When fluorite-type CoSi2 (space group Fm-3m) is calculated with r2SCAN+SOC, the mean density of states in a window of roughly ±0.4 eV centred on E_F is 0.352 states/eV per atom.

When a neutral gallium vacancy in Ca5GaGe2 (space group #140) (32-atom supercell) is calculated with SCAN, the mean density of states in a window of roughly ±0.4 eV centred on E_F is 0.535 states/eV per atom.

When zinc on the gallium site in Mg3Ni2Ga (space group #227) (1 out of 4) is calculated with DFT-r2SCAN, the mean density of states in a window of roughly ±0.4 eV centred on E_F is 0.466 states/eV per atom.

When Ca2RhIr3Sn4 (space group #115) is calculated with SG4, the mean density of states in a window of roughly ±0.4 eV centred on E_F is 0.499 states/eV per atom.

When a neutral tin vacancy (site 4 of 5) in Au4AgCu2Sn5 (space group #156) (36-atom supercell) is calculated with optPBE-vdW (remark: doubtful), the mean density of states in a window of roughly ±0.4 eV centred on E_F is 0.384 states/eV per atom.

We ran DFT-r2SCAN on P substituting for N in Zr3SnN (space group Cmcm) (1 in 6) and found that its mean density of states in a window of roughly ±0.4 eV centred on E_F is 0.470 states/eV per atom.

We ran DFT-PBEsol on bismuth on the selenium site (next to 3 In and 1 Mg) in MgMnIn4Se8 (space group #160) (1 out of 16) (remark: not the ground state) and found that its mean density of states in a window of roughly ±0.4 eV centred on E_F is 0.241 states/eV per atom, its spin polarization near the Fermi level is 49.51 %, its total spin magnetic moment of the cell is 8.85 μ_B and its maximum local spin moment is 4.076 μ_B.

When aluminum on the indium site (site 2 of 2) in Mg12RhIn3 (space group #123) (16.7% Al doping) is calculated with DFT-PBEsol, the mean density of states in a window of roughly ±0.4 eV centred on E_F is 0.439 states/eV per atom.